Simulation summary

- ordered Rb2.5K1.5ThSe4 in P1: SevenNet-0 (machine-learned potential) formation enthalpy -1.43 eV/atom
- Heusler NbRu2Al: PBEsol+DMFT maximum dynamically screened moment of a d shell in the paramagnetic state 0.000 μ_B, largest unscreened (instantaneous) d-shell local moment 1.650 μ_B
- YScAgCu, (110) film, thickness ≈ 10 Å, La substituted for the outermost Y: HSE12 calculated VBM–CBM gap 0.00 eV
- Sc2In2S in R-3m, (11-20) surface, 3.5 Å film: r²SCAN+SOC average DOS within approximately ±0.2 eV of the Fermi level 1.128 states/eV per atom
- TaWMoP3 in P-6m2, chromium at the molybdenum position, substituted fraction x = 1/6: r2SCAN lattice parameter along the a axis 3.250 Å, lattice parameter c 19.35 Å, average distance from the impurity site to the 6 nearest atoms 2.393 Å, relative change in volume per atom -0.736 %
- ordered Ga0.5Al0.5As0.75Sb0.25 in P3m1, neutral arsenic vacancy defect (next to 1 Al and 3 Ga), calculated in a cell of 32 atoms: r2SCAN average displacement of first-nearest-neighbor atoms away from the defect site -0.170 Å, maximum host-atom displacement 0.558 Å
- Ti2As in I4/mmm, (0 0 1) facet, thickness t = 21.1 Å: PBEsol γ_surf 1.79 J m-2
- In2Al4As3Sb3 in P3m1, neutral aluminum-on-antimony antisite defect (site 2 of 3), 48-atom supercell, referenced to the pure elements: PBEsol (remark: doubtful) formation energy E_f 2.12 eV
- CaZn7O8 in P3m1, lithium at the zinc position (site 1 of 3), 7.14% Li-doped: PBEsol calculated largest energy gap near the Fermi level 1.315 eV, calculated energy of the lowest unoccupied state relative to the highest occupied state 0.000 eV
- Hf4Zr3C7 in Cm, silicon at the carbon position (site 4 of 7), substituted fraction x = 1/21: HISS average DOS within approximately ±0.4 eV of the Fermi level 0.109 states/eV per atom
- Zr3TaWC5 in R3m: HSE06 average DOS within approximately ±0.4 eV of the Fermi level 0.205 states/eV per atom
- TaWS3Se in Cm, antimony at the tantalum position, 25% Sb-doped: r²SCAN+D3(BJ) (remark: doubtful: the average over energy may be far from the value at the Fermi level itself, and can even change the other way) average DOS within approximately ±0.4 eV of the Fermi level 0.246 states/eV per atom
- Mg8RuRh3Ir2Au2 in Pm: mBEEF average DOS within approximately ±0.4 eV of the Fermi level 0.494 states/eV per atom
- BaLa2Co in R3m: PBEsol elastic-constant Debye temperature T_D 127.8 K
- ScCu6Si2 in P4/mmm: r2SCAN lattice parameter along the a axis 3.813 Å, lattice parameter c 8.151 Å
- VB in Pnma, (001) surface, 8.5 Å film: PBEsol average DOS within approximately ±0.2 eV of the Fermi level 0.633 states/eV per atom